Computed values

According to r2SCAN, migration of niobium in the plane of the coincidence interface between Ir(111) and the Ti-terminated (111) face of TiN (16:13 coincidence cell, rotation angle 13.9°, TiN strained by 0.8% and 0.8%) (remark: this method missed its lab check; an idealized interface; metastable, as the host can rebuild around the defect) has an activation energy including any defect formation (along [-101]) of 3.80 eV, an activation energy including any defect formation (along [1-21]) of 3.80 eV, an activation energy in the easiest direction minus the bulk's of -0.55 eV and an activation energy in the easiest direction minus the bulk's, plus the segregation energy of -0.36 eV.

At the RPBE level, S diffusion along the coincidence interface of Mo(001) with TiN(001) (matched at 8:9 surface cells, rotated by 45°, TiN strained by -0.7% and -0.7%) (remark: the same calculation in r2SCAN missed its lab check; an idealized interface) shows an activation energy including any defect formation (along [010]) of 1.77 eV, an activation energy including any defect formation (along [-100]) of 1.77 eV, an activation energy in the easiest direction minus the bulk's of -0.97 eV and an activation energy in the easiest direction minus the bulk's, plus the segregation energy of -3.43 eV.

According to r2SCAN, lattice diffusion of F in Ir (remark: this method missed its lab check) has an activation energy including any defect formation of 2.94 eV.

According to PBEsol, Hf diffusion along the Σ5 (210)[001] symmetric tilt grain boundary in fcc Rh (remark: the same calculation in r2SCAN missed its lab check) has an activation energy including any defect formation (along [1-20]) of 2.71 eV.

According to r2SCAN, boundary diffusion of Pt in hcp Ru along the (10-11)[1-210] symmetric tilt boundary (remark: this method missed its lab check) has an activation energy including any defect formation (along [1-210]) of 3.76 eV, an activation energy including any defect formation (along [10-1-2]) of 4.36 eV, an activation energy in the easiest direction minus the bulk's of -1.27 eV and an activation energy in the easiest direction minus the bulk's, plus the segregation energy of -1.33 eV.

At the PBEsol level, Si diffusion along the coincidence interface of Rh(111) with O-terminated α-quartz SiO$_{2}$(0001) (13:4 coincidence cell, rotation angle 13.9°, SiO$_{2}$ strained by -1.5% and -1.5%) (remark: the same calculation in r2SCAN missed its lab check; an idealized interface; metastable, as the host can rebuild around the defect; may depend on the cell's width) shows an activation energy including any defect formation (along [-101]) of 2.93 eV, an activation energy including any defect formation (along [1-21]) of 2.93 eV, an activation energy in the easiest direction minus the bulk's of -0.31 eV and an activation energy in the easiest direction minus the bulk's, plus the segregation energy of -3.10 eV.

According to RPBE, Mn diffusion along the coincidence interface of Ru(0001) with β-Si3N4(0001) (matched at 25:3 surface cells, rotated by 30°, Si3N4 strained by 2.6% and 2.6%) (remark: the same calculation in r2SCAN missed its lab check; an idealized interface) has an activation energy including any defect formation (along [2-1-10]) of 2.93 eV, an activation energy including any defect formation (along [01-10]) of 2.93 eV, an activation energy in the easiest direction minus the bulk's of -1.71 eV and an activation energy in the easiest direction minus the bulk's, plus the segregation energy of -2.26 eV.

At the PBEsol level, O diffusion along the coincident-site Cu(111)/TaN(0001) heterointerface (N-terminated, WC-type TaN) (4:3 coincidence cell, rotation angle 30°, TaN strained by -0.6% and -0.6%) (remark: the same calculation in r2SCAN missed its lab check; an idealized interface) shows an activation energy including any defect formation (along [-101]) of 0.82 eV, an activation energy including any defect formation (along [1-21]) of 0.82 eV, an activation energy in the easiest direction minus the bulk's of 0.24 eV and an activation energy in the easiest direction minus the bulk's, plus the segregation energy of -0.01 eV.

According to RPBE, nitrogen migration along a Σ5 [001](210) symmetric tilt grain boundary of bcc-Mo (remark: the same calculation in r2SCAN missed its lab check) has an activation energy including any defect formation (along [1-20]) of 1.54 eV.

At the r2SCAN+rVV10 level, lattice diffusion of Cl in Cu (remark: the same calculation in r2SCAN missed its lab check) shows an activation energy including any defect formation of 1.57 eV.

According to PBEsol, F diffusion along the coincidence interface of Rh(111) with Si-terminated 3C-SiC(111) (4:3 coincidence cell, rotation angle 30°, SiC strained by 0.7% and 0.7%) (remark: the same calculation in r2SCAN missed its lab check; an idealized interface) has an activation energy including any defect formation (along [-101]) of 2.07 eV, an activation energy including any defect formation (along [1-21]) of 2.07 eV, an activation energy in the easiest direction minus the bulk's of -0.40 eV and an activation energy in the easiest direction minus the bulk's, plus the segregation energy of -2.51 eV.

At the RPBE level, S diffusion along the Σ11 (113)[1-10] symmetric tilt grain boundary in fcc Au (remark: the same calculation in r2SCAN missed its lab check) shows an activation energy including any defect formation (along [1-10]) of 0.49 eV, an activation energy including any defect formation (along [33-2]) of 0.57 eV, an activation energy in the easiest direction minus the bulk's of 0.05 eV and an activation energy in the easiest direction minus the bulk's, plus the segregation energy of -0.26 eV.

At the PBEsol level, O diffusion along the coincidence interface of Ir(111) with Al-terminated α-Al2O3(0001) (matched at 3:1 surface cells, rotated by 30°, Al2O3 strained by -1.1% and -1.1%) (remark: the same calculation in r2SCAN missed its lab check; an idealized interface; the cell's two interfaces act on each other across the thin layer) shows an activation energy including any defect formation (along [-101]) of 1.12 eV, an activation energy including any defect formation (along [1-21]) of 1.12 eV, an activation energy in the easiest direction minus the bulk's of -1.53 eV and an activation energy in the easiest direction minus the bulk's, plus the segregation energy of -3.39 eV.

According to RPBE, migration of aluminum in the plane of the coincidence interface between Rh(111) and the Ti-terminated (111) face of TiN (16:13 coincidence cell, rotation angle 13.9°, TiN strained by -0.4% and -0.4%) (remark: the same calculation in r2SCAN missed its lab check; an idealized interface; metastable, as the host can rebuild around the defect) has an activation energy including any defect formation (along [-101]) of 2.95 eV, an activation energy including any defect formation (along [1-21]) of 2.95 eV, an activation energy in the easiest direction minus the bulk's of -0.25 eV and an activation energy in the easiest direction minus the bulk's, plus the segregation energy of -0.26 eV.

According to RPBE, silicon impurity diffusion along the Σ7 [-111](321) STGB of FCC aluminum (remark: the same calculation in r2SCAN missed its lab check) has an activation energy including any defect formation (along [-111]) of 0.81 eV, an activation energy including any defect formation (along [1-45]) of 0.81 eV, an activation energy in the easiest direction minus the bulk's of -0.31 eV and an activation energy in the easiest direction minus the bulk's, plus the segregation energy of -0.59 eV.

At the RPBE level, Si GB diffusion, Σ13 (431)[-111] symmetric tilt boundary in bcc W (remark: the same calculation in r2SCAN missed its lab check) shows an activation energy including any defect formation (along [-111]) of 1.45 eV, an activation energy including any defect formation (along [2-57]) of 3.60 eV, an activation energy in the easiest direction minus the bulk's of -3.24 eV and an activation energy in the easiest direction minus the bulk's, plus the segregation energy of -4.32 eV.